Simulation summary

crystal & symmetry & system & theory & remark & result \\
\hline
TlRhSn2S6 & Cmcm & - & r2SCAN+rVV10 & - & exothermicity of the O2 uptake reaction 4.19 eV per molecule; gravimetric O2 uptake in the first step 6.5 % \\
Rb3InS3 & C2/m & - & r2SCAN+rVV10 & - & exothermicity of the O2 uptake reaction 5.21 eV per molecule; gravimetric O2 uptake in the first step 13.7 % \\
RuPS & P21/c & - & r2SCAN+rVV10 & the crystal is unstable & exothermicity of the O2 uptake reaction 5.40 eV per molecule \\
K2NiTe2 & Immm & - & r2SCAN+rVV10 & the crystal is unstable & exothermicity of the O2 uptake reaction 6.27 eV per molecule \\
AgInP2Se6 & P-31c & - & r2SCAN+rVV10 & - & exothermicity of the O2 uptake reaction 5.87 eV per molecule; gravimetric O2 uptake in the first step 12.7 % \\
tetragonal germanium disulphide & I-42d & - & r2SCAN+rVV10 & - & exothermicity of the O2 uptake reaction 4.51 eV per molecule; gravimetric O2 uptake in the first step 23.4 % \\
Se2Br & Cm & species: O2 & r2SCAN+D4 & - & exothermicity of the O2 uptake reaction 2.22 eV per molecule; gravimetric O2 uptake in the first step 13.5 % \\
copper silver sulfide (AgCuS) & Cmcm & - & r²SCAN & - & exothermicity of the O2 uptake reaction 3.39 eV per molecule; gravimetric O2 uptake in the first step 31.5 % \\